We ran r2SCAN meta-GGA on orthorhombic BaRhAl4 [Pmma, No. 51] and found that its total magnetic moment per atom is 0.00 μ_B/atom.

We ran r2SCAN meta-GGA on monoclinic calcium tetrafluoroborate [P2_1/c, No. 14] and found that its total magnetic moment per atom is 0.00 μ_B/atom.

When TlNdSe2 [R-3m] is calculated with r²SCANh (remark: 4f moments left out), the total magnetic moment per atom is 0.00 μ_B/atom.

When rhombohedral Sc5Ta2C6Br [R-3m, No. 166] is calculated with r2SCAN meta-GGA, the total magnetic moment per atom is 0.00 μ_B/atom.

We ran r²SCAN+rVV10 on rhombohedral Na2Sr2HgPo2Te [R-3m, No. 166] and found that its total magnetic moment per atom is 0.00 μ_B/atom.

We ran r2SCAN meta-GGA on Hf3ReOs2N [Fd-3m] and found that its total magnetic moment per atom is 0.00 μ_B/atom.

We ran HSE06 hybrid DFT on monoclinic Cs2CuAlCl6 [C2/c, No. 15] and found that its total magnetic moment per atom is 0.00 μ_B/atom.

We ran r2SCAN meta-GGA on monoclinic Ag3Ga2Te5 [C2, No. 5] and found that its total magnetic moment per atom is 0.00 μ_B/atom.

We ran r²SCAN+rVV10 on orthorhombic B4AsP3 [Pmn2_1, No. 31] and found that its total magnetic moment per atom is 0.00 μ_B/atom.

When cubic manganese chromite [Fd-3m, No. 227] is calculated with r²SCAN+U, the total magnetic moment per atom is 0.14 μ_B/atom. Experimentally, MnCr2O4 (Fd-3m) has a saturation moment per atom of 0.171 μB (spinel).

When hexagonal Y2Tc3Ir [P6_3/mmc, No. 194] is calculated with GGA-PBEsol, the total magnetic moment per atom is 0.00 μ_B/atom.

When trigonal LiZn2Ta2F15 [P3c1, No. 158] is calculated with r2SCAN meta-GGA, the total magnetic moment per atom is 0.00 μ_B/atom.

We ran r2SCAN meta-GGA on GeMo2O6 [Pbcn] and found that its total magnetic moment per atom is 0.00 μ_B/atom.

When hexagonal LiBaP [P6_3/mmc, No. 194] is calculated with r²SCAN+rVV10, the total magnetic moment per atom is 0.00 μ_B/atom.

We ran r2SCAN meta-GGA on T′-La2PdO4 and found that its total magnetic moment per atom is 0.00 μ_B/atom.

When monoclinic LiCaLaWO6 [Pc, No. 7] is calculated with PBE0, the total magnetic moment per atom is 0.00 μ_B/atom.